DFT results

| Formula | Symmetry | Theory | Remark | Excess enthalpy over a mechanical mixture of P2/m AuNi3Sn4 and P2/m AuCo3Sn4 [meV atom⁻¹] |
|---|---|---|---|---|
| Sn4Ni2CoAu | P2/m, monoclinic | GGA-PBE | doubtful: it includes the strain energy of another functional's geometry | -12.65 |